crystal	symmetry	system	functional	surface energy [J/m²]
NaTaN2	R-3m	(10-17) surface	r²SCAN	1.06
Co1 Ge1 Sb1	P2_1/c, No. 14	(10-1) slab	r²SCAN	1.04
Ca3 In2 N3	I4/mmm, No. 139	(114) slab	r²SCAN	0.75
Al3 La5 O18 Ti3	P-1, No. 2	(011) slab	r²SCAN	1.17
Be7 C2 N2	Pmma, No. 51	(012) slab	r²SCAN	1.22
Al1 As2 Rb1 S5	P1, No. 1	(110) slab	r²SCAN	0.42
TiSi2-type titanium digermanide	-	(100) slab	GGA-PBEsol	1.54
Nb1 O5 V1	Pnma, No. 62	(011) slab	r²SCAN	0.54